DFT results

| formula | symmetry | method | E_RPA − E_RPA(other polymorph) [meV per atom] |
|---|---|---|---|
| diaspore (AlO(OH)) | - | the RPA on two polymorphs (on r²SCAN's orbitals) | -6 |
| theta-CuAl2 | - | the RPA on two polymorphs (on r²SCAN's orbitals) | 31 |
| orthorhombic strontium magnesium oxide (Sr3MgO4) | No. 38 | the RPA on two polymorphs (on r²SCAN's orbitals) | 6 |